According to HSE06, orthorhombic Rb2Zn3SiP4 (No. 21) has a calculated energy gap of 1.4 eV. At the r²SCAN level, orthorhombic molybdenum nickel boride (No. 71) shows a calculated energy gap of 0.0 eV. As measured, it has a band gap of 0 eV (metallic, no gap). According to HSE06, BaCuP (I41md) has a calculated energy gap of 0.9 eV. At the HSE06 level, monoclinic RbAgZrSe2S (No. 11) shows a calculated energy gap of 1.1 eV. At the HSE06 level, monoclinic LiBiSn2Se4 (No. 10) shows a calculated energy gap of 0.0 eV. At the HSE06 level, RbIrIO6 (P312) shows a calculated energy gap of 1.7 eV. At the HSE06 level, rhombohedral Hg3TiO2F6 (No. 166) shows a calculated energy gap of 2.6 eV. According to HSE06, trigonal K3ScTa2O8 (No. 164) has a calculated energy gap of 5.8 eV. At the r2SCAN+U+rVV10 level, CuMnCl5 (C2/c) shows a calculated energy gap of 0.1 eV. According to HSE06, Ag2PdAuCl8 (P-1) has a calculated energy gap of 0.0 eV. According to HSE06, NiInF6 (P-1) has a calculated energy gap of 2.9 eV. At the HSE06 level, tetragonal K4AgF5 (No. 87) shows a calculated energy gap of 4.8 eV. According to HSE06, tetragonal Au5Zn4Bi (No. 123) has a calculated energy gap of 0.0 eV. According to HSE06, triclinic Na2LaHgF8 (No. 2) has a calculated energy gap of 2.1 eV. According to r²SCAN, cubic Mg2Co6C (No. 225) has a calculated energy gap of 0.0 eV. At the HSE06 level, orthorhombic HgIn4Te3 (No. 31) shows a calculated energy gap of 0.0 eV.